First-principles data

| crystal | case | theory | remark | result |
|---|---|---|---|---|
| SiO2 on Si(110) | Si dangling bond (backed by three Si, a centre of the Pb family) near the interface, 0.9 Å into the Si from interface 2 | TASK | one site in one model; one charge is only metastable; the same calculation in HSE06 failed its lab check | transition level above valence band of Si (+1/0) -0.10 eV |
| Si monovacancy near the interface between Si₃N₄ and Si(001) | 5.5 Å into the Si from interface 2, at a site bonded to 4 Si | DFT-r2SCAN | one site in one model; one charge is only metastable; the same calculation in HSE06 missed its lab check | transition level above valence band of Si (0/-1) 0.78 eV; transition level above valence band of Si (-1/-2) 1.05 eV |